Simulation summary

We ran DFT (r2SCAN) on an O atom (bonded to 1 In and 2 Ga; 3.42 Å from the defect) at interstitial H (charge +1; as a hydroxyl; nearest metals Ga at 2.5 Å, Ga at 2.7 Å, In at 2.8 Å, Ga at 3.3 Å and Ga at 3.9 Å) in amorphous InGaZnO4 of low density (4.75 g/cm³) (remark: such values missed their lab check; a learned potential made the glass; includes a lasting rearrangement of the glass) and found that its C_Q (e²qQ/h) of ¹⁷O is 7.05 MHz and its electric field gradient asymmetry parameter is 0.14. We ran LAK on r²SCAN geometries on an O atom (bonded to 1 In and 3 Ga; 3.04 Å from the defect) at an O vacancy holding one H (charge -1; as H on metal; the missing O was bonded to 1 In and 3 Ga; nearest metals In at 2.0 Å, Ga at 2.1 Å, Ga at 2.2 Å, Ga at 2.4 Å and Ga at 3.2 Å) in amorphous InGaO_x (In/Ga = 1/2) (remark: such values missed their lab check; a learned potential made the glass; metals trap two of the electrons, and in HSE06 such forms are almost never as stable as charge +1; the sign means little, as η is near 1) and found that its C_Q (e²qQ/h) of ¹⁷O is -1.81 MHz. We ran r²SCAN with semicore states on an O atom (bonded to 2 In and 2 Zn at 2.04 to 2.26 Å) in amorphous In-Ga-Zn-O (In:Ga:Zn = 4:1:1) (non-defective cell, melt-quench realization 3) (remark: such values missed their lab check; a learned potential made the glass) and found that its C_Q (e²qQ/h) of ¹⁷O is -2.29 MHz. When an O atom (bonded to 2 Ga and 1 Zn; 3.95 Å from the defect) at an O vacancy (charge +2; the missing O was bonded to 1 In and 2 Ga; nearest metals In at 1.8 Å, Ga at 1.9 Å, Ga at 2.2 Å, Ga at 3.5 Å and Zn at 3.7 Å) in amorphous In-Ga-Zn-O (In:Ga:Zn = 1:2:1) is calculated with DFT (r2SCAN) (remark: such values missed their lab check; a learned potential made the glass; includes a lasting rearrangement of the glass), the C_Q (e²qQ/h) of ¹⁷O is 3.24 MHz and the electric field gradient asymmetry parameter is 0.16. When an O atom (bonded to 3 In and 1 Ga at 1.85 to 2.43 Å) in amorphous In-Ga-Zn-O (In:Ga:Zn = 3:1:1) (non-defective cell, melt-quench realization 1) is calculated with r²SCAN with semicore states (remark: such values missed their lab check; a learned potential made the glass), the C_Q (e²qQ/h) of ¹⁷O is 2.99 MHz. We ran LAK on r²SCAN geometries on an O atom (bonded to 3 In and 1 Zn; 3.90 Å from the defect) at an O vacancy (charge +2; the missing O was bonded to 2 In and 2 Zn; nearest metals Zn at 1.9 Å, In at 2.2 Å, In at 2.3 Å, Zn at 2.5 Å and In at 3.6 Å) in amorphous In-Ga-Zn-O (In:Ga:Zn = 3:1:2) (remark: such values missed their lab check; a learned potential made the glass) and found that its C_Q (e²qQ/h) of ¹⁷O is -2.40 MHz. When an O atom (bonded to 4 Zn; 3.24 Å from the defect) at interstitial H (charge +1; as a hydroxyl; nearest metals Zn at 2.3 Å, Zn at 2.5 Å, In at 2.6 Å, Zn at 2.9 Å and In at 2.9 Å) in amorphous InZnO_x (In/Zn = 1/1) is calculated with DFT (r2SCAN) (remark: such values missed their lab check; a learned potential made the glass; the sign means little, as η is near 1), the C_Q (e²qQ/h) of ¹⁷O is 1.96 MHz and the electric field gradient asymmetry parameter is 0.93. When an O atom (bonded to 3 In; 2.28 Å from the defect) at interstitial H (charge -1; as H on metal; nearest metals Zn at 1.7 Å, Zn at 1.7 Å, In at 2.7 Å, In at 3.0 Å and Zn at 3.0 Å) in amorphous InZnO_x (In/Zn = 1/5) is calculated with LAK on r²SCAN geometries (remark: such values missed their lab check; a learned potential made the glass; usually not the lowest form at this charge), the C_Q (e²qQ/h) of ¹⁷O is 4.19 MHz. We ran DFT (r2SCAN) on an O atom (bonded to 3 In; 3.70 Å from the defect) at an O vacancy (charge 0; the missing O was bonded to 3 In; nearest metals In at 1.9 Å, In at 2.4 Å, In at 3.1 Å, In at 3.7 Å and In at 3.8 Å) in amorphous In2O3 (remark: such values missed their lab check; a learned potential made the glass; the structure isn't a minimum in HSE06; it may ionize in a larger cell; includes a lasting rearrangement of the glass) and found that its C_Q (e²qQ/h) of ¹⁷O is -4.64 MHz and its electric field gradient asymmetry parameter is 0.82. We ran HSE06 on r²SCAN geometries on an O atom (bonded to 2 In and 1 Zn; 2.61 Å from the defect) at an O vacancy holding one H (charge -1; as H on metal; the missing O was bonded to 3 In and 1 Zn; nearest metals Zn at 1.8 Å, In at 1.8 Å, In at 2.2 Å, Zn at 2.9 Å and In at 3.2 Å) in amorphous InZnO_x (In/Zn = 2/1) (remark: such values missed their lab check; a learned potential made the glass; it may ionize in a larger cell; metals trap two of the electrons, and in HSE06 such forms are almost never as stable as charge +1) and found that its C_Q (e²qQ/h) of ¹⁷O is 3.99 MHz. When an O atom (bonded to 3 Ga; 3.71 Å from the defect) at interstitial H (charge -1; as a hydroxyl; nearest metals Ga at 2.4 Å, Zn at 2.5 Å, Zn at 2.5 Å, Ga at 2.8 Å and In at 3.0 Å) in amorphous In-Ga-Zn-O (In:Ga:Zn = 1:4:1) is calculated with HSE06 on r²SCAN geometries (remark: such values missed their lab check; a learned potential made the glass; it may ionize in a larger cell; metals trap two of the electrons, and in HSE06 such forms are almost never as stable as charge +1), the C_Q (e²qQ/h) of ¹⁷O is 4.99 MHz. We ran DFT (r2SCAN) on an O atom (bonded to 3 In; 3.90 Å from the defect) at interstitial H (charge -1; as H on metal; nearest metals In at 1.8 Å, Ga at 1.8 Å, Zn at 2.8 Å, Ga at 3.0 Å and In at 3.1 Å) in amorphous In-Ga-Zn-O (In:Ga:Zn = 2:3:1) (remark: such values missed their lab check; a learned potential made the glass; usually not the lowest form at this charge) and found that its C_Q (e²qQ/h) of ¹⁷O is 5.36 MHz and its electric field gradient asymmetry parameter is 0.83. When an O atom (bonded to 1 In, 1 Ga and 2 Zn; 3.32 Å from the defect) at interstitial H (charge -1; as a hydroxyl; nearest metals Ga at 2.5 Å, Zn at 2.7 Å, In at 2.8 Å, Ga at 3.4 Å and Zn at 3.6 Å) in amorphous In-Ga-Zn-O (In:Ga:Zn = 1:1:4) is calculated with LAK on r²SCAN geometries (remark: such values missed their lab check; a learned potential made the glass; metals trap two of the electrons, and in HSE06 such forms are almost never as stable as charge +1; includes a lasting rearrangement of the glass), the C_Q (e²qQ/h) of ¹⁷O is -2.09 MHz. We ran DFT (r2SCAN) on an O atom (bonded to 1 In, 1 Ga and 2 Zn; 3.10 Å from the defect) at an O vacancy holding one H (charge -1; as H on metal; the missing O was bonded to 3 In and 1 Zn; nearest metals Zn at 1.9 Å, In at 2.2 Å, In at 2.6 Å, In at 3.1 Å and Zn at 3.7 Å) in amorphous In-Ga-Zn-O (In:Ga:Zn = 1:1:2) (remark: such values missed their lab check; a learned potential made the glass; metals trap two of the electrons, and in HSE06 such forms are almost never as stable as charge +1; includes a lasting rearrangement of the glass) and found that its C_Q (e²qQ/h) of ¹⁷O is 2.92 MHz and its electric field gradient asymmetry parameter is 0.81. We ran HSE06 on r²SCAN geometries on an O atom (bonded to 1 In and 2 Ga; 3.92 Å from the defect) at interstitial H (charge +1; as a hydroxyl; nearest metals Ga at 2.3 Å, Ga at 2.3 Å, Ga at 2.5 Å, Ga at 2.9 Å and In at 3.2 Å) in amorphous InGaO_x (In/Ga = 1/1) (remark: such values missed their lab check; a learned potential made the glass) and found that its C_Q (e²qQ/h) of ¹⁷O is 5.11 MHz. When an O atom (bonded to 1 Ga and 2 Zn; 2.78 Å from the defect) at an O vacancy holding two H (charge 0; as two H on metals; the missing O was bonded to 2 Ga and 1 Zn; nearest metals Ga at 1.7 Å, Zn at 1.9 Å, Ga at 2.9 Å, Zn at 3.4 Å and Zn at 3.6 Å) in amorphous GaZnO_x (Ga/Zn = 1/5) is calculated with LAK on r²SCAN geometries (remark: such values missed their lab check; a learned potential made the glass; includes a lasting rearrangement of the glass), the C_Q (e²qQ/h) of ¹⁷O is 3.55 MHz. When an O atom (bonded to 4 In at 2.06 to 2.32 Å) in amorphous InGaO_x (In/Ga = 3/1) (non-defective cell, melt-quench realization 2) is calculated with HSE06 on r²SCAN geometries (remark: such values missed their lab check; a learned potential made the glass), the C_Q (e²qQ/h) of ¹⁷O is 1.76 MHz. When an O atom (bonded to 2 In and 2 Zn; 3.20 Å from the defect) at an O vacancy (charge +2; the missing O was bonded to 1 In and 3 Zn; nearest metals Zn at 2.0 Å, In at 2.3 Å, Zn at 2.4 Å, Zn at 2.5 Å and In at 3.6 Å) in amorphous In-Ga-Zn-O (In:Ga:Zn = 5:1:6) is calculated with DFT (r2SCAN) (remark: such values missed their lab check; a learned potential made the glass), the C_Q (e²qQ/h) of ¹⁷O is -1.40 MHz and the electric field gradient asymmetry parameter is 0.80. When an O atom (bonded to 2 In, 1 Ga and 1 Zn at 1.85 to 2.47 Å) in amorphous In-Ga-Zn-O (In:Ga:Zn = 1:3:2) (non-defective cell, melt-quench realization 3) is calculated with LAK on r²SCAN geometries (remark: such values missed their lab check; a learned potential made the glass), the C_Q (e²qQ/h) of ¹⁷O is 4.43 MHz. When an O atom (bonded to 3 In; 3.55 Å from the defect) at interstitial H (charge -1; as H on metal; nearest metals In at 2.0 Å, In at 2.0 Å, In at 2.5 Å, In at 3.0 Å and Zn at 3.1 Å) in amorphous In-Ga-Zn-O (In:Ga:Zn = 10:1:1) is calculated with HSE06 on r²SCAN geometries (remark: such values missed their lab check; a learned potential made the glass; usually not the lowest form at this charge), the C_Q (e²qQ/h) of ¹⁷O is 4.21 MHz. When an O atom (bonded to 2 Ga and 1 Zn; 3.70 Å from the defect) at interstitial H (charge +1; as a hydroxyl; nearest metals Zn at 2.3 Å, Ga at 2.4 Å, Zn at 2.6 Å, Zn at 2.8 Å and Ga at 3.1 Å) in amorphous GaZnO_x (Ga/Zn = 2/1) is calculated with LAK on r²SCAN geometries (remark: such values missed their lab check; a learned potential made the glass), the C_Q (e²qQ/h) of ¹⁷O is 4.96 MHz. When an O atom (bonded to 3 In and 1 Ga; 3.12 Å from the defect) at an O vacancy holding one H (charge +1; as H on metal; the missing O was bonded to 2 In and 1 Ga; nearest metals Ga at 1.9 Å, In at 2.0 Å, In at 2.1 Å, Ga at 3.4 Å and In at 3.6 Å) in amorphous InGaO_x (In/Ga = 2/1) is calculated with LAK on r²SCAN geometries (remark: such values missed their lab check; a learned potential made the glass), the C_Q (e²qQ/h) of ¹⁷O is -1.09 MHz. When an O atom (bonded to 3 Zn; to 4 Zn without the defect; 3.97 Å from the defect) at an O vacancy holding one H (charge -1; as H on metal; the missing O was bonded to 1 Ga and 3 Zn; nearest metals Zn at 1.5 Å, Zn at 1.6 Å, Zn at 1.8 Å, Zn at 2.0 Å and Zn at 3.3 Å) in amorphous GaZnO_x (Ga/Zn = 1/2) is calculated with LAK on r²SCAN geometries (remark: such values missed their lab check; a learned potential made the glass; metals trap two of the electrons, and in HSE06 such forms are almost never as stable as charge +1), the C_Q (e²qQ/h) of ¹⁷O is 3.98 MHz. We ran HSE06 on r²SCAN geometries on an O atom (bonded to 2 In, 1 Ga and 1 Zn; 3.35 Å from the defect) at interstitial H (charge +1; as a hydroxyl; nearest metals In at 2.6 Å, In at 2.8 Å, Ga at 2.8 Å, In at 2.9 Å and Ga at 3.1 Å) in amorphous In-Ga-Zn oxide (In:Ga:Zn = 2:1:1) (remark: such values missed their lab check; a learned potential made the glass) and found that its C_Q (e²qQ/h) of ¹⁷O is 4.11 MHz.